[PBEsol] TaWO4, (100) slab, approximately 10 Å in thickness, {110}-oriented with respect to the parent tetragonal axes: calculated bandgap energy = 0.00 eV
[PBEsol] CSi2 (Cm, #8): average bond length from C to its 4 closest atoms = 1.913 angstrom
[SevenNet-0 (machine-learned potential)] rock-salt CaSe (Fm-3m), As substituting for Se, 1 in 16: ΔE_sub = 2.28 eV
[PBEsol] Si(001) slab (C2/m, #12), H-terminated 20.4 Å slab: CBM depth below vacuum = 4.13 eV